First-principles data

Crystal, Case, Method, Smallest Zn-Cu spacing around the Zn solute [Å], Bader charge on the Zn solute atom [e], Zinc solute atomic volume from Voronoi analysis [Å3]
Zn at the Cu Σ11 (113) symmetric tilt GB with [1-10] tilt axis (fcc), "most energetically favourable site, 1 impurity atom per 0.85 nm²", DFT (r2SCAN), 2.54, 0.25, 12.4